DFT results

## NH2/H-terminated AlN(10-10) (one NH2 on each top-layer Al, one H on each top-layer N), C atom (in C2H5Zn; bonded to 3 H and C) of the adsorbed product of the step N-H* + ZnEt2 → N-ZnEt* + C2H6, coverage 1.08 per nm²
PBEsol ΔSCF on r²SCAN+rVV10 geometries results
remark: its lab check passed, but had no case like this; the product may have lower forms
C 1s binding energy (referenced to the vacuum level of the adsorbate-free surface, calibrated to one measured line): 289.16 eV

## the second transition state in the aqueous oxidation of the Si-H bond of Si(OH)-H on an edge of a ten-atom cage cut from silicon and capped with H, as on a (100) face (a cluster model of silicon) by H2O2 with HCl, 3 further explicit waters, etchant at 1 mol/L, its parts already together, multistep oxidation; at this point: H transfer
B3LYP-D4/C-PCM results
Si–H_LG distance (LG: leaving group): 1.477 Å
unsigned wavenumber of the imaginary mode: 459 cm-1